Calculated properties

[r²SCAN] hexagonal Nd3NiGaS7 (P63), T = 300 K: force from third-order IFCs as % of that from second-order IFCs at classical thermal displacements = 18, percent of heat-carrying phonon scattering due to four-phonon processes = 4, 100 × κC/(κP + κC) = 12
[r²SCAN] tetragonal CuGaSiSe4 (I-4): Fröhlich effective mass for holes = 0.75 mₑ, Fröhlich effective mass for electrons = 0.23 mₑ